{"formula": "amorphous GaZnO_x (Ga/Zn = 1/5)", "case": "Zn atom (neighbours O at 1.93, 1.97 and 2.01 Å; nearest metal Zn at 2.93 Å; 1.97 Å from the defect) at an O vacancy (charge +1; the missing O was bonded to 2 Ga and 1 Zn; nearest metals Ga at 1.6 Å, Zn at 2.0 Å, Ga at 2.9 Å, Zn at 3.0 Å and Ga at 3.4 Å)", "xc": "DFT-r2SCAN", "remark": "not checked against measurements; a learned potential made the glass; the isotropic part lacks core polarization; this form is never the stable one in HSE06", "isotropic ⁶⁷Zn hyperfine coupling [MHz]": 47.5, "principal ⁶⁷Zn hyperfine value (smallest in size) [MHz]": 41.0, "principal ⁶⁷Zn hyperfine value (middle in size) [MHz]": 42.5, "principal ⁶⁷Zn hyperfine value (largest in size) [MHz]": 59.0}
{"formula": "amorphous 5:1:6 indium-gallium-zinc oxide", "case": "Zn atom (neighbours O at 1.94, 1.95 and 2.06 Å; nearest metal Zn at 2.85 Å; 1.8 Å from the defect) at an O vacancy (charge +1; the missing O was bonded to 1 In, 1 Ga and 2 Zn; nearest metals Ga at 1.7 Å, Zn at 1.8 Å, Zn at 2.0 Å, In at 2.6 Å and Zn at 3.3 Å)", "xc": "HSE06 on r2SCAN geometries", "remark": "not checked against measurements; a learned potential made the glass; the isotropic part lacks core polarization; this form is never the stable one in HSE06", "isotropic ⁶⁷Zn hyperfine coupling [MHz]": 117, "principal ⁶⁷Zn hyperfine value (smallest in size) [MHz]": 108, "principal ⁶⁷Zn hyperfine value (middle in size) [MHz]": 110, "principal ⁶⁷Zn hyperfine value (largest in size) [MHz]": 132}
{"formula": "amorphous 1:1:4 indium-gallium-zinc oxide", "case": "Zn atom (neighbours O at 1.93, 1.95, 2.01 and 2.19 Å; nearest metal Zn at 2.70 Å; 2.62 Å from the defect) at interstitial H (charge 0; as H on metal; nearest metals Zn at 1.8 Å, Zn at 2.0 Å, In at 2.4 Å, Zn at 2.6 Å and In at 3.0 Å)", "xc": "LAK on r2SCAN geometries", "remark": "a learned potential made the glass; the structure isn't a minimum in HSE06; the isotropic part lacks core polarization; this form is never the stable one in HSE06", "isotropic ⁶⁷Zn hyperfine coupling [MHz]": -13.1, "principal ⁶⁷Zn hyperfine value (smallest in size) [MHz]": -12.7, "principal ⁶⁷Zn hyperfine value (middle in size) [MHz]": -13.1, "principal ⁶⁷Zn hyperfine value (largest in size) [MHz]": -13.7}
{"formula": "amorphous InZnO_x (In/Zn = 1/3)", "case": "Zn atom (neighbours O at 1.91, 1.97, 2.04 and 2.41 Å; H at 1.81 Å; nearest metal Zn at 2.83 Å; 1.81 Å from the defect) at an O vacancy holding two H (charge +1; as two H on metals; the missing O was bonded to 1 In and 3 Zn; nearest metals In at 1.9 Å, Zn at 2.1 Å, Zn at 2.2 Å, Zn at 2.4 Å and In at 3.3 Å)", "xc": "HSE06 on r2SCAN geometries", "remark": "a learned potential made the glass; the structure isn't a minimum in HSE06; the isotropic part lacks core polarization; this form is never the stable one in HSE06", "isotropic ⁶⁷Zn hyperfine coupling [MHz]": -61.1, "principal ⁶⁷Zn hyperfine value (smallest in size) [MHz]": -49.8, "principal ⁶⁷Zn hyperfine value (middle in size) [MHz]": -60.1, "principal ⁶⁷Zn hyperfine value (largest in size) [MHz]": -73.5}
{"formula": "amorphous GaZnO_x (Ga/Zn = 1/2)", "case": "Zn atom (neighbours O at 1.94, 2.01, 2.03 and 2.08 Å; H at 1.73 Å; nearest metal Ga at 2.72 Å; 1.73 Å from the defect) at interstitial H (charge 0; as H on metal; nearest metals Zn at 1.7 Å, Zn at 1.9 Å, Zn at 2.9 Å, Zn at 3.0 Å and Ga at 3.1 Å)", "xc": "LAK on r2SCAN geometries", "remark": "a learned potential made the glass; the isotropic part lacks core polarization; this form is never the stable one in HSE06", "isotropic ⁶⁷Zn hyperfine coupling [MHz]": -51.3, "principal ⁶⁷Zn hyperfine value (smallest in size) [MHz]": -38.9, "principal ⁶⁷Zn hyperfine value (middle in size) [MHz]": -42.2, "principal ⁶⁷Zn hyperfine value (largest in size) [MHz]": -72.8}
{"formula": "underdense amorphous InGaZnO4 of density 5.53 g/cm³", "case": "Zn atom (neighbours O at 1.88, 1.89 and 1.95 Å; H at 1.82 Å; nearest metal Ga at 3.09 Å; 1.82 Å from the defect) at interstitial H (charge 0; as H on metal; nearest metals Zn at 1.7 Å, Zn at 1.8 Å, Ga at 3.1 Å, Zn at 3.4 Å and Ga at 3.6 Å)", "xc": "HSE06 on r2SCAN geometries", "remark": "a learned potential made the glass; the structure isn't a minimum in HSE06; the isotropic part lacks core polarization; this form is never the stable one in HSE06", "isotropic ⁶⁷Zn hyperfine coupling [MHz]": -56.0, "principal ⁶⁷Zn hyperfine value (smallest in size) [MHz]": -44.6, "principal ⁶⁷Zn hyperfine value (middle in size) [MHz]": -57.8, "principal ⁶⁷Zn hyperfine value (largest in size) [MHz]": -65.7}
{"formula": "amorphous GaZnO_x (Ga/Zn = 1/1)", "case": "metal with the most spin at an O vacancy (charge +1)", "xc": "DFT-r2SCAN", "remark": "not checked against measurements; a learned potential made the glass; the isotropic part lacks core polarization; such forms are almost never the stable ones; some sites may ionize in a larger cell", "isotropic ⁶⁷Zn hyperfine coupling (mean over 9 sites where that is Zn) [MHz]": 357, "isotropic ⁶⁷Zn hyperfine coupling (lowest of 9 sites where that is Zn) [MHz]": 138, "isotropic ⁶⁷Zn hyperfine coupling (highest of 9 sites where that is Zn) [MHz]": 622, "scatter (1σ) of the isotropic ⁶⁷Zn hyperfine coupling (over 9 sites where that is Zn) [MHz]": 133}
{"formula": "amorphous 1:3:6 indium-gallium-zinc oxide", "case": "Zn atom (neighbours O at 1.91, 1.96, 1.98 and 2.01 Å; nearest metal Zn at 2.86 Å; 3.26 Å from the defect) at interstitial H (charge 0; as H on metal; nearest metals Ga at 1.8 Å, Ga at 2.5 Å, Zn at 2.7 Å, Zn at 3.1 Å and Zn at 3.3 Å)", "xc": "DFT-r2SCAN", "remark": "a learned potential made the glass; the isotropic part lacks core polarization; this form is never the stable one in HSE06", "isotropic ⁶⁷Zn hyperfine coupling [MHz]": -7.4, "principal ⁶⁷Zn hyperfine value (smallest in size) [MHz]": -6.1, "principal ⁶⁷Zn hyperfine value (middle in size) [MHz]": -7.5, "principal ⁶⁷Zn hyperfine value (largest in size) [MHz]": -8.7}
{"formula": "amorphous 2:1:2 indium-gallium-zinc oxide", "case": "Zn atom (neighbours O at 1.92, 1.94, 2.01 and 2.04 Å; H at 1.75 Å; nearest metal Ga at 2.91 Å; 1.75 Å from the defect) at interstitial H (charge 0; as H on metal; nearest metals Zn at 1.7 Å, Zn at 1.8 Å, In at 2.9 Å, In at 3.3 Å and In at 3.5 Å)", "xc": "HSE06 on r2SCAN geometries", "remark": "a learned potential made the glass; the structure isn't a minimum in HSE06; the isotropic part lacks core polarization; this form is never the stable one in HSE06", "isotropic ⁶⁷Zn hyperfine coupling [MHz]": -58.2, "principal ⁶⁷Zn hyperfine value (smallest in size) [MHz]": -40.6, "principal ⁶⁷Zn hyperfine value (middle in size) [MHz]": -56.8, "principal ⁶⁷Zn hyperfine value (largest in size) [MHz]": -77.1}
{"formula": "amorphous 1:1:2 indium-gallium-zinc oxide", "case": "Zn atom (neighbours O at 1.95, 1.98, 2.04 and 2.10 Å; nearest metal Zn at 2.85 Å; 3.1 Å from the defect) at an O vacancy holding one H (charge 0; as H on metal; the missing O was bonded to 1 In and 2 Zn; nearest metals In at 1.6 Å, Zn at 2.2 Å, Zn at 2.4 Å, Zn at 3.1 Å and Ga at 3.4 Å)", "xc": "LAK on r2SCAN geometries", "remark": "not checked against measurements; a learned potential made the glass; it may ionize in a larger cell; the isotropic part lacks core polarization; this form is never the stable one in HSE06", "isotropic ⁶⁷Zn hyperfine coupling [MHz]": 4.1, "principal ⁶⁷Zn hyperfine value (smallest in size) [MHz]": 3.9, "principal ⁶⁷Zn hyperfine value (middle in size) [MHz]": 4.1, "principal ⁶⁷Zn hyperfine value (largest in size) [MHz]": 4.4}
{"formula": "amorphous InZnO_x (In/Zn = 1/5)", "case": "Zn atom (neighbours O at 1.86, 1.93, 2.00 and 2.06 Å; nearest metal In at 2.93 Å; 4.37 Å from the defect) at interstitial H (charge 0; as H on metal; nearest metals Zn at 1.7 Å, Zn at 1.7 Å, In at 2.8 Å, Zn at 3.0 Å and In at 3.0 Å)", "xc": "HSE06 on r2SCAN geometries", "remark": "a learned potential made the glass; the structure isn't a minimum in HSE06; the isotropic part lacks core polarization; this form is never the stable one in HSE06", "isotropic ⁶⁷Zn hyperfine coupling [MHz]": -58.2, "principal ⁶⁷Zn hyperfine value (smallest in size) [MHz]": -50.0, "principal ⁶⁷Zn hyperfine value (middle in size) [MHz]": -54.6, "principal ⁶⁷Zn hyperfine value (largest in size) [MHz]": -70.2}
{"formula": "amorphous GaZnO_x (Ga/Zn = 2/1)", "case": "Zn atom (neighbours O at 1.97, 2.09, 2.12, 2.16 and 2.21 Å; nearest metal Zn at 2.82 Å; 2.71 Å from the defect) at an O vacancy holding two H (charge +1; as two H on metals; the missing O was bonded to 2 Ga and 2 Zn; nearest metals Ga at 2.2 Å, Zn at 2.4 Å, Ga at 2.4 Å, Zn at 2.6 Å and Ga at 3.6 Å)", "xc": "HSE06 on r2SCAN geometries", "remark": "a learned potential made the glass; the isotropic part lacks core polarization; this form is never the stable one in HSE06", "isotropic ⁶⁷Zn hyperfine coupling [MHz]": -8.2, "principal ⁶⁷Zn hyperfine value (smallest in size) [MHz]": -8.0, "principal ⁶⁷Zn hyperfine value (middle in size) [MHz]": -8.3, "principal ⁶⁷Zn hyperfine value (largest in size) [MHz]": -8.3}
{"formula": "amorphous 4:2:3 indium-gallium-zinc oxide", "case": "Zn atom (neighbours O at 1.88, 1.99, 2.02 and 2.13 Å; nearest metal Zn at 2.79 Å; 4.58 Å from the defect) at an O vacancy (charge +1; the missing O was bonded to 2 In and 1 Zn; nearest metals In at 2.0 Å, Zn at 2.1 Å, In at 2.2 Å, Ga at 3.5 Å and In at 3.5 Å)", "xc": "LAK on r2SCAN geometries", "remark": "not checked against measurements; a learned potential made the glass; it may ionize in a larger cell; the isotropic part lacks core polarization; this form is never the stable one in HSE06", "isotropic ⁶⁷Zn hyperfine coupling [MHz]": 25.4, "principal ⁶⁷Zn hyperfine value (smallest in size) [MHz]": 24.4, "principal ⁶⁷Zn hyperfine value (middle in size) [MHz]": 24.6, "principal ⁶⁷Zn hyperfine value (largest in size) [MHz]": 27.4}
{"formula": "amorphous GaZnO_x (Ga/Zn = 5/1)", "case": "Zn atom (neighbours O at 1.94, 1.94, 2.07 and 2.20 Å; nearest metal Ga at 3.12 Å; 2.19 Å from the defect) at an O vacancy (charge +1; the missing O was bonded to 3 Ga and 1 Zn; nearest metals Ga at 1.6 Å, Zn at 2.2 Å, Ga at 2.5 Å, Ga at 2.5 Å and Ga at 3.2 Å)", "xc": "HSE06 on r2SCAN geometries", "remark": "not checked against measurements; a learned potential made the glass; the isotropic part lacks core polarization; this form is never the stable one in HSE06", "isotropic ⁶⁷Zn hyperfine coupling [MHz]": 8.5, "principal ⁶⁷Zn hyperfine value (smallest in size) [MHz]": 6.7, "principal ⁶⁷Zn hyperfine value (middle in size) [MHz]": 7.7, "principal ⁶⁷Zn hyperfine value (largest in size) [MHz]": 11.2}
{"formula": "amorphous 2:1:1 indium-gallium-zinc oxide", "case": "Zn atom (neighbours O at 1.92, 1.95, 2.06 and 2.07 Å; H at 1.90 Å; nearest metal Zn at 3.04 Å; 1.9 Å from the defect) at interstitial H (charge 0; as H on metal; nearest metals Zn at 1.8 Å, Zn at 1.9 Å, In at 2.0 Å, Zn at 2.4 Å and Ga at 3.2 Å)", "xc": "HSE06 on r2SCAN geometries", "remark": "a learned potential made the glass; the isotropic part lacks core polarization; this form is never the stable one in HSE06", "isotropic ⁶⁷Zn hyperfine coupling [MHz]": -19.9, "principal ⁶⁷Zn hyperfine value (smallest in size) [MHz]": -13.5, "principal ⁶⁷Zn hyperfine value (middle in size) [MHz]": -20.0, "principal ⁶⁷Zn hyperfine value (largest in size) [MHz]": -26.2}